Computed values

Calculations on the etch step (*Si)3SiF + HCl(g) → (*Si)2SiClF + *SiH (HCl breaking the Si-Si back bond) on Si(111) with one H bonded to every outermost Si atom (surface area of 1.15 nm² per cell) with r2SCAN+rVV10 (remark: not checked against measurements) yield an E_ads of the reactant prior to reaction (more negative = stronger binding) of -0.21 eV and a ΔE_rxn (separated reactants → product) of -0.19 eV.

With HSE06-D3(BJ)//r2SCAN+rVV10, we obtain for the reaction O-SiMe3* + H2O → O-H* + SiMe3(OH) (inhibitor's displacement; following O-H* + SiMe3(NMe2) → O-SiMe3* + HNMe2; the grafted Si is bonded to one O of the surface) on hydroxylated α-cristobalite SiO2(101) with 4.9 single silanols per nm² (A = 1.63 nm² per surface cell) (remark: not checked against measurements) an adsorption energy before reaction, E(adsorbed) − E(separated) of -0.68 eV, a reaction energy from separated reactants to separated products of 0.62 eV, an E_rxn with the gaseous product still adsorbed, relative to the separated reactants of -0.32 eV and a desorption energy of the volatile product of 0.94 eV.